First-principles data

## tungsten ditelluride (WTe2) (space group #194)
r2SCAN with independent particles and HSE06's gap, at long wavelengths results
independent-particle birefringence Δn in the long-wavelength limit: 0.454
n(0) (IPA): 3.98

## cotunnite-type zirconium dioxide
r2SCAN with independent particles and G0W0's gap, at long wavelengths results
independent-particle birefringence Δn in the long-wavelength limit: 0.032
n(0) (IPA): 2.27
observed: ZrO2 (phase not stated): size of the birefringence 0.07, refractive index 2.24

## orthorhombic GeS (space group Pnma)
r2SCAN+D4 with independent particles and HSE06's gap, at long wavelengths results
independent-particle birefringence Δn in the long-wavelength limit: 0.056
n(0) (IPA): 3.16
observed: refractive index 3.267 (at 589 nm)

## AlTa2O6 (space group P42/mnm)
an independent-particle absorption spectrum (r2SCAN, shifted to HSE06's gap) results
independent-particle birefringence Δn in the long-wavelength limit: 0.611
polarization anisotropy of the absorption onset: 0.06 eV
n(0) (IPA): 2.41
electronic contribution to the relative permittivity at the independent-particle level: 5.83
theoretical maximum solar cell efficiency for a film 50 nm thick: 15.1 %
theoretical optical absorption edge minus bandgap: 0.07 eV

## CaCuO2 (space group #65)
r2SCAN+U with independent particles and r2SCAN+U's gap, at long wavelengths results
independent-particle birefringence Δn in the long-wavelength limit: 0.586
n(0) (IPA): 2.41

## LaZnPO (space group #129)
r2SCAN with independent particles and HSE06's gap, at long wavelengths results
independent-particle birefringence Δn in the long-wavelength limit: 0.185
n(0) (IPA): 2.83

## Be2Si6H11 (space group #2)
r2SCAN with independent particles and HSE06's gap, at long wavelengths results
independent-particle birefringence Δn in the long-wavelength limit: 0.426
n(0) (IPA): 1.99

## Ac3RhO7 (space group Cmcm)
an independent-particle absorption spectrum (r2SCAN, shifted to HSE06's gap) results
independent-particle birefringence Δn in the long-wavelength limit: 0.125
polarization anisotropy of the absorption onset: 0.00 eV
n(0) (IPA): 2.60
electronic contribution to the relative permittivity at the independent-particle level: 6.74
theoretical maximum solar cell efficiency for a film 50 nm thick: 16.9 %
theoretical optical absorption edge minus bandgap: 0.16 eV

## Ba2CuO3 (space group #131)
r2SCAN+U with independent particles and r2SCAN+U's gap, at long wavelengths results
independent-particle birefringence Δn in the long-wavelength limit: 0.116
n(0) (IPA): 2.37

## Tl4CdNb2O8 (space group #5)
r2SCAN with independent particles and HSE06's gap, at long wavelengths results
independent-particle birefringence Δn in the long-wavelength limit: 0.124
n(0) (IPA): 2.07

## Cd11Ge2Te11 (space group #25)
r2SCAN+rVV10 with independent particles and HSE06's gap, at long wavelengths results
independent-particle birefringence Δn in the long-wavelength limit: 0.055
n(0) (IPA): 2.89